Computed values

Task: estimate the HISS result for neutral H at an interstitial site (Hᵢ) in BaPbF₆ (R3̄m) (24-atom cell) (remark: doubtful).
Answer: calculated largest spacing between adjacent energy levels near the Fermi level 2.967 eV

Task: estimate the HSE06 result for a CaRu₂C₂(100) slab (I4/mmm) (3.8 Å film).
Answer: calculated E_gap 0.00 eV

Task: estimate the optPBE-vdW result for a Sb-for-Te substitution (Sb_Te) in RbScTe₂ (R3̄m) (1 in 14) (remark: doubtful: the k-mesh, or the interpolation on it, may be too coarse).
Answer: substitution energy E_sub 1.85 eV

Q: What does HSE12s give for the (101) surface of Ca2LaZn3 (P4/mmm) (10.3 Å film) (remark: doubtful: it includes the strain energy of another functional's geometry)?
A: The surface energy is 0.89 J m⁻².

Q: What does HISS give for a V₃Ag₂(110) slab (I4/mmm) (6.4 Å film) (remark: doubtful: it includes the strain energy of another functional's geometry)?
A: The surface energy is 1.77 J m⁻².

Q: What does SevenNet-0 (machine-learned potential) give for Fe₄Pd₃Ni (C2/m)?
A: The average volume per atom is 12.9 Å3/atom.

Q: What does r2SCAN+D3(BJ) give for the (010) surface of Sc2S3 (C2/c) (10.8 Å film)?
A: The calculated direct band gap is 1.980 eV.
In the lab, bulk Sc2S3 (Fddd) shows a band gap of 2.8 eV.

Task: estimate the r2SCAN result for In substituting for Ge (site 7 of 10) in Ge5SiC (Imm2) (5% In).
Answer: electronic DOS in a window of about ±0.4 eV centered on the Fermi energy 0.113 states/eV per atom

Q: What does MACE-MPA-0 (machine-learned potential) give for HgZn₄Se₂Te₃ (R3m)?
A: The average volume per atom is 28.8 Å3/atom.

Task: estimate the r2SCAN result for the (100) surface of AgSnBi (I4mm) (8.4 Å film).
Answer: surface energy 0.42 J m⁻²

Task: estimate the LDA result for Y₂HfGa₂ (P4/mbm) (remark: doubtful).
Answer: electronic DOS in a window of about ±0.2 eV centered on the Fermi energy 0.829 states/eV per atom

Task: estimate the r2SCAN result for a neutral vacancy on the Ga sublattice (V_Ga) in TiGaF₅ (C2/c) (28-atom cell, from the pure elements) (remark: doubtful: it includes the strain energy of another functional's geometry).
Answer: formation enthalpy 0.90 eV

Task: estimate the PBEsol result for a Ti₄FeNi(010) slab (Cmmm) (14.3 Å film).
Answer: magnetization M 0.16 μB per atom

Task: estimate the r2SCAN+SOC result for a neutral native La interstitial (Laᵢ) in NaLa₂TlTe₄ (P2/m) (32-atom cell, from the pure elements) (remark: doubtful: it includes the strain energy of another functional's geometry).
Answer: formation enthalpy 0.33 eV

Q: What does HSEsol give for a (100) film of CsAgBr2 (about 10 Å thick, with Li for the outermost Ag)?
A: The E_vac − E_CBM is 2.13 eV.

Task: estimate the OFR2 result for a Ti-for-Zr substitution (Ti_Zr) (site 1 of 2) in ZrCo₃B₂ (R3̄m) (1 in 6) (remark: doubtful: it includes the strain energy of another functional's geometry).
Answer: substitution energy E_sub 0.21 eV